First-principles data

We ran r2SCAN meta-GGA on CaAg$_{8}$Zn$_{4}$ (I4/mmm, tetragonal) and found that its plasma frequency is 6.51 eV, its rms Fermi velocity is 9.44 ×10⁵ m/s, its resistivity times mean free path is 11.4 ×10⁻¹⁶ Ω m², its lowest plasma frequency is 6.35 eV, its highest plasma frequency is 6.80 eV and its resistivity times mean free path along best axis is 10.1 ×10⁻¹⁶ Ω m².

When Ca$_{3}$Mg$_{2}$Ag$_{7}$ (R-3m, rhombohedral) is calculated with r2SCAN meta-GGA, the daylight through a 10 nm film is 52 %, the width of hyperbolic range is 0.00 eV and the mean interband ε2 from 800 to 2500 nm is 34.

We ran r2SCAN meta-GGA on SrPb (Cmcm) and found that its elastic constant (C44) is 17.6 GPa, its elastic constant (C55) is 29.8 GPa and its elastic constant (C66) is 11.4 GPa.

When BiXeF9 (P-1) is calculated with r2SCAN+rVV10 shifted to the HSE06 gap, the refractive index at 589 nm (at 16° from b) is 1.59, the refractive index at 589 nm (at 23° from c) is 1.80 and the refractive index at 589 nm (at 16° from a) is 1.83.

We ran r2SCAN+rVV10 on gold(II) sulfate (AuSO$_{4}$) (P-1, triclinic) and found that its hole mass (at 17° from the normal to the bc plane) is 1.2 m_e, its hole mass (at 15° from b) is 6.5 m_e and its hole mass (at 4° from the normal to the ab plane) is 21 m_e.

We ran r2SCAN meta-GGA on Co$_{3}$Pt$_{12}$Cu (P4/mmm, tetragonal) and found that its volume is 14.5 Å³/atom.

When Ni$_{4}$PdPt$_{3}$ (P4/mmm, tetragonal) is calculated with r2SCAN meta-GGA, the volume is 13.1 Å³/atom.

We ran HSE06 hybrid DFT on RbCeCoF6 (Imma) and found that its sizes of the largest moments within atomic spheres (Co) is 2.64 μB and its sizes of the largest moments within atomic spheres (Ce) is 0.94 μB.

We ran r2SCAN+rVV10 shifted to the HSE06 gap on Cs$_{3}$K$_{2}$AuSb$_{2}$ (R-3m, rhombohedral) and found that its refractive index at long wavelengths is 2.57, its electronic permittivity is 6.60, its refractive index at 589 nm is 3.30, its birefringence at long wavelengths is 0.468, its birefringence at 589 nm is 0.991 and its onset of direct absorption at 1 per μm is 2.01 eV.

When Ba$_{2}$CuWO$_{6}$ (C2/m, monoclinic) is calculated with r2SCAN meta-GGA, the elastic constant (C11) is 170 GPa, the elastic constant (C12) is 71.2 GPa, the elastic constant (C13) is 58.7 GPa, the elastic constant (C22) is 217 GPa, the elastic constant (C23) is 71.4 GPa and the elastic constant (C33) is 200 GPa.

When Rb7SmFe6O2(PO4)8 (P-1) is calculated with r2SCAN+U, the bulk over shear modulus is 2.06, the longitudinal sound speed is 4.76 km/s, the transverse sound speed is 2.58 km/s, the mean sound speed is 2.88 km/s, the Debye temperature is 349 K and the minimum lattice thermal conductivity is 0.91 W/(m K).

We ran r2SCAN meta-GGA on Bi$_{4}$Ta$_{3}$O$_{14}$ (C2/c, monoclinic) and found that its states at the Fermi level is 0.25 per eV per atom.

We ran HSE06 hybrid DFT on LaAcAs2 (R-3m, rhombohedral) and found that its calculated least direct gap is 0.58 eV, its calculated band gap with spin-orbit coupling is 0.06 eV and its calculated least direct gap with spin-orbit coupling is 0.35 eV.

We ran r2SCAN+rVV10 on Bi$_{2}$SnSe$_{4}$ (R-3m, rhombohedral) and found that its electron density of states mass is 0.23 m_e, its effective density of conduction states at 300 K is 2.8e+18 per cm³, its distance to the next conduction band is 0.85 eV, its hole mass is 0.38 m_e, its hole density of states mass is 0.80 m_e and its effective density of valence states at 300 K is 1.8e+19 per cm³.

When HoUSe$_{4}$ (C2/m, monoclinic) is calculated with r2SCAN+rVV10 shifted to the HSE06 gap, the refractive index at long wavelengths is 2.72, the electronic permittivity is 7.40, the refractive index at 589 nm is 3.39, the birefringence at long wavelengths is 0.370, the birefringence at 589 nm is 0.752 and the onset of direct absorption at 1 per μm is 1.84 eV.

When La$_{2}$Sc (C2/m, monoclinic) is calculated with r2SCAN meta-GGA, the shear modulus is 20.4 GPa, the Young's modulus is 49.6 GPa, the Poisson ratio is 0.21, the density is 5.28 g/cm³, the hydrostatic bulk modulus is 29.0 GPa and the universal anisotropy index is 1.1.

When CoHf$_{6}$N$_{4}$ (Cmcm, orthorhombic) is calculated with r2SCAN meta-GGA, the plasma frequency is 3.35 eV, the rms Fermi velocity is 4.24 ×10⁵ m/s, the resistivity times mean free path is 19.6 ×10⁻¹⁶ Ω m², the lowest plasma frequency is 2.30 eV, the highest plasma frequency is 3.83 eV and the resistivity times mean free path along best axis is 15.1 ×10⁻¹⁶ Ω m².

We ran r2SCAN meta-GGA on MnRhGa2 (P4/mmm) and found that its site moments (Mn) is 3.21 μB, its site moments (Rh) is -0.22 μB and its site moments (Ga) is -0.07 μB.

We ran r2SCAN meta-GGA on Ba3ScHf2O9 (P-3m1) and found that its electrons per atom (filled shells, O 2p) is 5.1 and its band centre from the Fermi level (filled shells, O 2p) is -1.59 eV.

We ran r2SCAN+rVV10 on Pb$_{15}$TiO$_{17}$ (Pmm2, orthorhombic) and found that its mean Bader basin volume (Pb) is 24.7 Å³, its mean Bader basin volume (Ti) is 7.7 Å³ and its mean Bader basin volume (O) is 13.9 Å³.

When BaTeSe$_{3}$ (Pnma, orthorhombic) is calculated with r2SCAN+rVV10, the field gradient Vzz (Ba) is -2.82 ×10²¹ V/m², the field gradient's asymmetry (Ba) is 0.09, the quadrupole coupling size (Ba) is 16.1 MHz, the highest NQR line (Ba) is 8.06 MHz, the field gradient Vzz (Te) is -27.8 ×10²¹ V/m² and the field gradient's asymmetry (Te) is 0.03.

When Pd$_{8}$SnBi$_{2}$ (Immm, orthorhombic) is calculated with r2SCAN meta-GGA, the volume is 17.7 Å³/atom.

When SrVO$_{3}$ (P2$_{1}$/m, monoclinic) is calculated with r2SCAN+U, the quadrupole coupling size (V) is 3.19 MHz and the highest NQR line (V) is 0.647 MHz.

We ran r2SCAN meta-GGA on Sr$_{2}$Ti$_{6}$O$_{11}$N$_{2}$ (Cm, monoclinic) and found that its distance to the next valence band is 0.44 eV.